First-principles data

GGA-PBEsol predicts that orthorhombic NiGe<sub>2</sub> [Cmce] (r2SCAN structure, axes c < b < a) has a mean Fermi velocity of 6.92 ×10⁵ m/s.
rev-vdW-DF2 predicts that the transition state for diffusion of C into the Al-terminated RuAl(100) surface (1.4 C atoms/nm², between its most stable site on the surface and that up to 2.15 Å deep) has a largest displacement of a host atom of 1.26 Å and a strain energy of the host lattice of 2.19 eV.
r2SCAN+rVV10 gives the reaction GaH(g) + H* → GaH2* (insertion in a surface bond) at a surface In atom on InN(0001) with adsorbed H (H on three top atoms in four, 1.30 nm² cell) a length of the new Ga-In bond in the product of 2.92 Å and a length of the new Ga-H bond in the product of 1.59 Å.
r2SCAN ΔSCF gives a Ga atom (neighbours O at 1.86, 1.88, 1.89, 2.09 and 2.11 Å; nearest metal Zn at 2.96 Å) in InGaZnO<sub>4</sub> in the amorphous phase (defect-free, quenched sample 1) (remark: not checked against measurements; a learned potential made the glass) a core-level Ga 2p binding-energy shift (relative to its element's mean in the defect-free film) of -0.02 eV.
CCSD(T)//ωB97X-D3(BJ) gives gaseous RuCl (name: ruthenium monochloride) (remark: not checked against measurements; includes a large, rough spin-orbit shift; not a one-electron transition, so may not be a spectrum's first strong band) a vertical electron affinity of 1.52 eV and an anion vertical detachment energy of 1.64 eV.
r2SCAN+rVV10 predicts that the reaction B-O + H2 → B-H + H-O of one molecule with one B-O bond in B- and P-doped silica glass with B:P:Si = 3:2:14 (simulated as Si<sub>28</sub>B<sub>6</sub>P<sub>4</sub>O<sub>75</sub>) (at one 1.36 Å bond picked for a low product, with the attacked B bonded to 3 O, and the leaving O to 1 B and 1 Si at an angle of 149° to the bond, with the molecule beside it, before it reacts) (remark: the glass is a bond-switching model) has a Bader charge of the attacked B of 2.44 e, a Bader charge of the leaving O of -1.63 e, a Bader charge of the molecule's attacking H of 0.03 e and a Bader charge of the transferred H of -0.03 e.
r2SCAN+rVV10 gives the etch step (*Si)2(*SiH)SiF + HF(g) + H2O(g) → (*Si)2SiF2 + *SiH2 + H2O(g) (HF breaking the Si-Si dimer bond, with H2O as the proton's relay; biaxially strained by +2%) on hydrogen-passivated Si(100)-2×1 surface with one hydrogen atom on each dimer atom (1.23 nm² cell) (remark: the saddle covers only part of the step) a Si-F distance at the transition state (a bond that the reaction forms) of 1.67 Å, a O-H distance at the transition state (a bond that the reaction forms) of 1.01 Å, a Si-H distance at the transition state (a bond that the reaction forms) of 2.10 Å, a F-H distance at the transition state (a bond that the reaction breaks) of 1.52 Å, a O-H distance at the transition state (a bond that the reaction breaks) of 1.05 Å and a Si-Si distance at the transition state (a bond that the reaction breaks) of 3.34 Å.
r2SCAN+rVV10 on rev-vdW-DF2 geometries predicts that an ordered monolayer of the phosphonic acid C18H39O3P (R-PO(OH)2 → RPO3* + H2, R = octadecyl) on clean TiN(100) surface (remark: not checked against measurements; a small difference, which magnifies errors) has a reaction energy per added molecule (on going from 3.20 to 3.74 per nm², negative if favourable) of -2.6 eV.
scalar-relativistic PBE0 predicts that a free pair of neutral indium and tantalum atoms (lowest electronic state found, head-on collision, by centre-of-mass energy) (remark: not checked against measurements; lacks spin-orbit coupling, which matters here) has a distance of closest approach (at 1 eV) of 2.156 Å, a distance of closest approach (at 3 eV) of 2.030 Å, a distance of closest approach (at 10 eV) of 1.792 Å, a distance of closest approach (at 30 eV) of 1.527 Å and a distance of closest approach (at 100 eV) of 1.230 Å.
rev-vdW-DF2 gives Pt(CH<sub>2</sub>)(CH<sub>3</sub>) on the silicon-terminated PtSi(011) surface, Miller index referred to axes b < a < c a shortest bond from adsorbate Pt to surface Si of 2.22 Å, a shortest bond from adsorbate Pt to surface Pt of 2.90 Å, a shortest bond from adsorbate C to surface Si of 1.82 Å, a longest Pt-C bond length within the adsorbate of 2.17 Å and a longest C-H bond length within the adsorbate of 1.11 Å.
CCSD(T)//ωB97X-D3(BJ) gives the gas-phase dissociative ionization e⁻ + SeO2Br → SeO2⁺ + Br + 2 e⁻ (remark: not checked against measurements) a thermochemical threshold energy at 0 K of 11.75 eV.
HSE06 on r2SCAN geometries gives the F-43m phase of SiGe with Bi-for-Si substitution at 6.25% of the Si positions (doping level 1.5×10²¹ cm⁻³) (ordered alloy, periodic array of neutral dopants, at the undoped r2SCAN lattice, no spin-orbit coupling) (remark: not checked against measurements) a shift on doping of the lowest level into which the conduction band edge splits of -0.185 eV, a spectral weight of the lowest level into which the conduction band edge splits of 87 %, a shift on doping of the second-lowest level into which the conduction band edge splits of 0.324 eV and a spectral weight of the second-lowest level into which the conduction band edge splits of 10 %.